First-principles data

| compound | system | functional | remark | stable defect charge at E_F − E_V = 0, with E_V that of Al₀.₂₅Ga₀.₇₅N [e] | charge state with the lowest formation energy for E_F at the CBM of Al₀.₂₅Ga₀.₇₅N [e] |
|---|---|---|---|---|---|
| nitrogen vacancy (V_N) in the vicinity of the Al₂O₃/Al₀.₂₅Ga₀.₇₅N(0001) interface | 6.1 Å into Al₀.₂₅Ga₀.₇₅N from interface 2, N-face Al₀.₂₅Ga₀.₇₅N (0001̄) / Al₂O₃, mixed 1 Al, 3 Ga coordination | HISS | one site in one model; shallow levels aren't counted | 3 | -1 |
| interstitial H near the interface of Si3N4 on the polar faces of Al0.25Ga0.75N | 1.7 Å into the amorphous Si3N4 from interface 1, the metal face, (0001), of Al0.25Ga0.75N against Si3N4, bonded to 1 N at charge +1, bonded to 1 Ga at charge -1 | HSE | one site in one model; shallow levels aren't counted; the defect moves or rebonds away from this site | 1 | -1 |